First-principles data

## Ni5CoCu4Bi2 (space group Cm)
MACE-MPA-0 (machine-learned potential) results
bulk modulus K: 103 GPa

## Ca₂MgAuN (space group No. 123)
r2SCAN results
bulk modulus K: 67 GPa

## Sc₂Hf₃N₄ (space group No. 164)
PET-OMat-S (machine-learned potential) results
bulk modulus K: 192 GPa

## MgRuNi₂C (space group No. 123)
r2SCAN results
bulk modulus K: 206 GPa